Calculated properties

compound & case & method & remark & E_ads for reactive adsorption from the gas phase (negative if exothermic) [eV] \\
\hline
SiH2(NEt2)2 adsorbed on dried amorphous SiO2, with strained, exposed Si and 1.4 free OH per nm² & coverage 0.69 per nm², reacted: split into SiC4H12N (on O) and C4H10N (on Si), 1 Si-N bond opened & HSE06-D3//r2SCAN+rVV10 & the same calculation in r2SCAN+rVV10 missed its lab check; one small patch, and a learned potential made the glass; the surface is metastable, as it has a lower form; other products may be lower & -4.01 \\
N2O adsorbed on Si(100)-(2×1), with one H on each dimer atom & coverage 0.85 per nm², reacted: split into N2 (unbound) and O (on Si), 1 N-O bond opened & rev-vdW-DF2//r2SCAN+rVV10 & not checked against measurements; other products may be lower & -4.24 \\